ferroelectric orthorhombic hafnia, Sc_Hf–N_O pair, lowest-energy structure taken separately for each charge by HSE (remark: the supercell may bias an open shell's anisotropy; its two charges lie on unlike sites or axes; not checked against measurements) → defect level E(+2/+1) − E_v, hydrostatic strain with ΔV/V₀ = -1.5% 1.971 eV, defect level E(+2/+1) − E_v, hydrostatic strain with ΔV/V₀ = +1.5% 1.942 eV, (+2/+1) charge transition level above the VBM at -2% biaxial strain in the (001) plane 1.846 eV, (+2/+1) charge transition level above the VBM at +2% biaxial strain in the (001) plane 2.074 eV, Fermi level above E_V at which the stable charge state changes between +2 and +1, at -1% strain under uniaxial stress along [100] 1.924 eV, Fermi level above E_V at which the stable charge state changes between +2 and +1, at +1% strain under uniaxial stress along [100] 1.983 eV
4H-silicon carbide (P6_3mc, hexagonal), P_Si–Cl_C pair, lowest-energy structure taken separately for each charge by HSE (remark: its two charges lie on unlike sites or axes; not checked against measurements) → defect level E(+2/+1) − E_v, hydrostatic strain with ΔV/V₀ = -1.5% 2.314 eV, defect level E(+2/+1) − E_v, hydrostatic strain with ΔV/V₀ = +1.5% 2.273 eV, (+2/+1) charge transition level above the VBM at -2% biaxial strain in the (001) plane 2.058 eV, ε(+2/+1) − E_VBM for the lowest-energy orientation under [100] uniaxial stress at -1% strain 2.223 eV, ε(+2/+1) − E_VBM for the lowest-energy orientation under [100] uniaxial stress at +1% strain 2.296 eV